dissociation of adsorbed CH3OH into adsorbed CH3O and H on (CH3)3CN-precovered Mo(321) (3.0 (CH3)3CN per nm²), surface cell area 1.67 nm² by optB88-vdW//rev-vdW-DF2 (remark: the same calculation in rev-vdW-DF2 missed its lab check on clean surfaces' barriers; the layer has a lower arrangement that the search missed; the search may have missed a lower arrangement of the layer) -> intrinsic activation energy of the surface step, from the adsorbed reactant 0.38 eV, reverse activation barrier from the separately adsorbed products 2.19 eV